DFT results

Pd<sub>5</sub>Co (space group R32) by optB88-vdW -> density of states within about 0.4 eV of the Fermi level 1.426 states/eV per atom, spin polarisation near the Fermi level -48.76 %, largest spin moment on one atom 2.107 μB
Ir<sub>3</sub>Ru (space group C2/m) by r2SCAN -> density of states within about 0.4 eV of the Fermi level 0.873 states/eV per atom
Rh<sub>6</sub>LaGe<sub>4</sub> (space group P-6m2), substitutional Si on the Ge site (9-fold site), doped with 12.5% silicon by PBEsol -> density of states within about 0.4 eV of the Fermi level 0.404 states/eV per atom
GaPt<sub>3</sub>O<sub>8</sub> (space group R-3m), neutral Ga self-interstitial, supercell of 24 atoms by r2SCAN+rVV10+SOC -> density of states within about 0.4 eV of the Fermi level 0.341 states/eV per atom